Computed values

Crystal, Case, Functional, Remark, Surface stress along the 5.06 Å cell edge (tensile positive) [N/m], Tension-positive surface stress at right angles to the cell's 5.06 Å side [N/m], Magnitude of the surface shear stress along the 5.06 Å cell edge [N/m]
a free-standing (010) film of 4 cation layers cut from polar orthorhombic (Pca21) Hf0.5Zr0.5O2, "polar axis c, Hf and Zr in alternate planes, with 2 × (O replaced by 2 F) on each face per 27 Å² cell", r²SCAN+rVV10, not checked against measurements; it may have no barrier to the lower form; only metastable, 0.08, 1.23, 0.85
isolated slab with 12 metal-atom layers built from bulk ferroelectric Pca21 ZrO₂ in the (001) orientation, "polar c axis, 27 Å² surface cell with 2 H₂O adsorbed per face and 1 H⁺ moved from the P+ face to the P− face", r²SCAN+rVV10, not checked against measurements, 0.51, -0.82, 1.04